Simulation summary

1. tetragonal BaSrTi2O6 in P4/mmm, tetragonal: DFT (PBEsol) mean atomic volume 12.1 Å³ per atom
2. NiAs-type MgTe in P63/mmc, Bi substituting for Te, 1 in 24: DFT (PBEsol) (remark: doubtful) energy of substitution 2.29 eV
3. rhombohedral Mo2CB in R-3m, rhombohedral: DFT (LDA) mean density of states in a window of roughly ±0.4 eV centred on EF 0.407 states/eV per atom
4. tetragonal HfSnSiGeO8 in I-4m2, tetragonal: MACE-MPA-0 (machine-learned potential) compression modulus 198 GPa